First-principles data

* one Ca atom on free-standing pristine monolayer 1H-MoS2: RPBE on r²SCAN+rVV10 geometries (remark: not checked against measurements; assumes that the spin changes freely) cross-layer diffusion barrier starting at the landing site 6.60 eV
* lone hafnium adatom on suspended monolayer 1H-WS<sub>2</sub> with one W and three of its coordinating S atoms missing, cut from the upper surface: r²SCAN+rVV10 (remark: not checked against measurements; the atom falls into the opening, which then holds it; a hop in from further out wasn't calculated; leaving the opening costs more) penetration barrier from above, relative to the landing site 0.00 eV, E<sub>a</sub> for penetration of the sheet from below, from the landing site 0.00 eV
* single Ca adatom on a free-standing h-BN monolayer containing a single B vacancy: RPBE on r²SCAN+rVV10 geometries (remark: not checked against measurements; leaving the opening costs more) cross-layer diffusion barrier starting at the landing site 3.16 eV
* one Ti atom on free-standing graphene with a single C vacancy under 4% biaxial tensile strain: r²SCAN+rVV10 (remark: not checked against measurements; the saddle is unconfirmed; leaving the opening costs more) cross-layer diffusion barrier starting at the landing site 2.78 eV
* one O atom on free-standing monolayer 1H-MoS2 with O in place of one S of the upper face: rev-vdW-DF2 on r²SCAN+rVV10 geometries (remark: r2SCAN+rVV10 missed the one such barrier measured; bonds of the sheet break open; the atom probably desorbs more easily than it passes; changing places with one of the sheet's atoms may be far easier; partly strain, at r2SCAN+rVV10's lattice constant) barrier to pass through the sheet from where it lands (from above) 3.22 eV, barrier to pass through the sheet from where it lands (from below) 3.25 eV
* one K atom on free-standing monolayer 1H-WSe2 with one W vacancy: rev-vdW-DF2 on r²SCAN+rVV10 geometries (remark: not checked against measurements) penetration barrier from above, relative to the landing site 2.68 eV, E<sub>a</sub> for penetration of the sheet from below, from the landing site 2.68 eV
* single Nb atom on free-standing ML 1H-MoSe<sub>2</sub> with a pair of nearest-neighbour vacant Se columns: r²SCAN+rVV10 (remark: not checked against measurements; a trap on the path costs more to leave; leaving the opening costs more) cross-layer diffusion barrier starting at the landing site 0.56 eV
* lone sodium adatom on suspended monolayer 1H-MoS<sub>2</sub> with one Mo and three of its coordinating S atoms missing, cut from the upper surface: r²SCAN+rVV10 (remark: not checked against measurements) penetration barrier from above, relative to the landing site 1.73 eV, E<sub>a</sub> for penetration of the sheet from below, from the landing site 1.74 eV
* one K atom on free-standing monolayer h-BN with a single B vacancy whose 3 rim atoms are replaced by O: rev-vdW-DF2 on r²SCAN+rVV10 geometries (remark: not checked against measurements) cross-layer diffusion barrier starting at the landing site 6.18 eV
* lone lithium atom on a free-standing one-layer 1H-WS<sub>2</sub> membrane with one vacant S column (two S atoms missing): RPBE on r²SCAN+rVV10 geometries (remark: not checked against measurements; the path crosses beside the opening) cross-layer diffusion barrier starting at the landing site 5.08 eV
* one In atom on free-standing monolayer 1H-MoS2 with one S vacancy in the upper face: r²SCAN+rVV10 (remark: not checked against measurements) penetration barrier from above, relative to the landing site 6.69 eV, E<sub>a</sub> for penetration of the sheet from below, from the landing site 6.24 eV
* single Sr adatom on suspended graphene containing a triple vacancy: HSE06+rVV10 on r²SCAN+rVV10 geometries (remark: not checked against measurements; the saddle is unconfirmed; assumes that the spin changes freely; leaving the opening costs more) cross-layer diffusion barrier starting at the landing site 3.10 eV